Calculated properties

At the r²SCAN+rVV10 level, the 197Au Mössbauer resonance in monoclinic AuCaLaSe3 in P21/m shows a quadrupolar splitting for Au of 2.46 mm/s, an Au-site Vzz of 23.1 ×10²¹ V/m² and a ηQ(Au) of 0.14.

According to DFT (r2SCAN), tetragonal Ir2MgSi in P4/mmm has a lowest plasmon energy ħω_pl of 21.83 eV and a hyperbolic window width of 0.00 eV.

According to r²SCAN+rVV10 shifted to the HSE06 gap, triclinic C12H6N4 in P-1 has an Abbe value of 11.

According to DFT (r2SCAN), the 193Ir Mössbauer resonance in monoclinic Ir2SiSr2 in C2/c has a quadrupolar splitting for Ir of -5.47 mm/s, an Ir-site Vzz of -33.5 ×10²¹ V/m² and a ηQ(Ir) of 0.60.

At the r²SCAN+SOC level, orthorhombic AlB4Cr in Immm shows an orbital contribution to the Cr magnetic moment with spins oriented along the c axis of -0.014 μB.

According to DFT (r2SCAN), CaLa2Co in R3m has a La–Co nearest-neighbor distance of 2.74 angstrom and a minimum Ca–Ca interatomic distance of 4.01 angstrom.

At the r²SCAN+rVV10 level, Ca2CoIr in R3m shows an absolute value of eQV_zz/h at the iridium nucleus of 117 MHz and a max. NQR freq. (Ir) of 58.7 MHz.

At the DFT (r2SCAN) level, LaMnIrGe2 in I-4m2 shows an Ir-site Vzz of 0.69 ×10²¹ V/m², a ηQ(Ir) of 0.12, an absolute value of eQV_zz/h at the iridium nucleus of 13.5 MHz and a max. NQR freq. (Ir) of 6.79 MHz.

At the DFT (r2SCAN) level, triclinic Ga2In5 in P-1 shows an energy above hull (E_hull) of 60 meV atom⁻¹.

According to G₀W₀@r²SCAN, plus r²SCAN's shift by spin-orbit coupling, OZn (r²SCAN-relaxed geometry) has a theoretical energy band gap of 3.12 eV. In the lab, it shows a band gap of 3.2 eV (bulk).

According to DFT (r2SCAN), hexagonal Au2BaIn in P63/mmc has an Au-site Vzz of 25.2 ×10²¹ V/m² and a ηQ(Au) of 0.00.

According to DFT (r2SCAN), monoclinic AuHfZn11 in C2/m has an absolute value of eQV_zz/h at the gold nucleus of 105 MHz and a max. NQR freq. (Au) of 57.2 MHz.